With r2SCAN+rVV10, we obtain for the reaction SbH3(g) → SbH2* + H* (dissociative adsorption) at two top atoms that surface each other across a trough (bare Si and bare Si) on otherwise H-covered Si(110) (1.25 nm² cell) a d_Sb-Si (new bond, final state) of 2.62 Å and a d_H-Si (new bond, final state) of 1.49 Å.